DFT results

r2SCAN gives HfSnO4 (space group I41/a) a formation energy of -2.75 eV per atom.
PBEsol gives Ag5Cl3Br2 (space group Immm) a formation energy of -0.40 eV per atom.
LDA predicts that tetragonal Mg₂GeO₄ (magnesium orthogermanate) (space group I4̄2d) (remark: doubtful: it includes the strain energy of another functional's geometry) has a formation energy of -2.58 eV per atom.
r2SCAN predicts that monoclinic Si₃Ge₂Sn (space group Cm) has a formation energy of 0.10 eV per atom.
PET-MAD-S 1.6 (machine-learned potential) predicts that tetragonal KAlTe₂ (space group I4/mcm) has a formation energy of -0.99 eV per atom.
PBE predicts that chalcopyrite beryllium silicon nitride has a formation energy of -1.15 eV per atom.
PBE predicts that InGa2Sb3 (space group Imm2) has a formation energy of -0.14 eV per atom.
LDA gives orthorhombic ordered Sn₀.₂Si₀.₃Ge₀.₅ (space group Imm2) (remark: doubtful: it includes the strain energy of another functional's geometry) a formation energy of 0.05 eV per atom.
LDA gives Ba4HfZrSi4O16 (space group P4) a formation energy of -3.36 eV per atom.
MACE-MPA-0 (machine-learned potential) predicts that triclinic Si₂GeN₄ (space group P1) has a formation energy of -0.81 eV per atom.
MACE-MPA-0 (machine-learned potential) gives TiNiTaCo6Al3 (space group Pmm2) a formation energy of -0.34 eV per atom.
PBE+D3(BJ) gives Cs4NaLiGa2Cl12 (space group R3m) (remark: doubtful: it includes the strain energy of another functional's geometry) a formation energy of -1.80 eV per atom.
LDA predicts that Bi2InSbTe3Se3 (space group Cm) (remark: doubtful: it includes the strain energy of another functional's geometry) has a formation energy of -0.25 eV per atom.
optB86b-vdW predicts that monoclinic SiGe₂P₄ (space group P2₁/m) (remark: doubtful: it includes the strain energy of another functional's geometry) has a formation energy of 0.22 eV per atom.
r²SCAN+rVV10 predicts that trigonal ordered Sc₀.₅Al₀.₅N (space group P3m1) (remark: doubtful: it includes the strain energy of another functional's geometry) has a formation energy of -1.74 eV per atom.
LDA gives monoclinic Mo₃ReS₅Se₃ (space group Pm) (remark: doubtful: it includes the strain energy of another functional's geometry) a formation energy of -0.79 eV per atom.
LDA predicts that CdSnSi2O6 (space group C2/c) (remark: doubtful: it includes the strain energy of another functional's geometry) has a formation energy of -2.36 eV per atom.
Experimentally, ZnAl2O4 (Fd-3m) has a formation enthalpy of -493.6 kcal/mol (gahnite, 298 K). SevenNet-0 (machine-learned potential) gives zinc aluminate spinel a formation energy of -2.66 eV per atom.
PBE+D3(BJ) predicts that B2Te5 (space group I4/m) (remark: doubtful: it includes the strain energy of another functional's geometry) has a formation energy of 0.23 eV per atom.
PBEsol gives tetragonal LiAlSi (space group P4/nmm) a formation energy of -0.15 eV per atom.
PBEsol+D3(BJ) gives rhombohedral Na₂GeTeO₆ (space group R3) (remark: doubtful: it includes the strain energy of another functional's geometry) a formation energy of -1.70 eV per atom.
rVV10 predicts that a sheet of SnBiSbTe4 (space group C2/m) (1 layer) has a formation energy of -0.15 eV per atom.
PBE gives tetragonal ordered Ba₀.₅Sr₀.₅ZrO₃ (space group I4mm) a formation energy of -3.30 eV per atom.
MACE-MPA-0 (machine-learned potential) gives tetragonal LaScTe (space group P4/nmm) a formation energy of -0.99 eV per atom.